Crystal; Symmetry; Functional; Remark; Result
CaNi3Mn4O12; #146; r2SCAN; -; enthalpy of formation -1.9 eV per atom
Cs2AgUCl6; Fm-3m; r²SCAN+rVV10; the magnetic order is undecided; "largest atom-resolved magnetic moment 2.68 μB; μ_0M_s 0.11 T; ferromagnetic stabilization energy relative to the lowest competing magnetic order 0.0 meV per magnetic atom"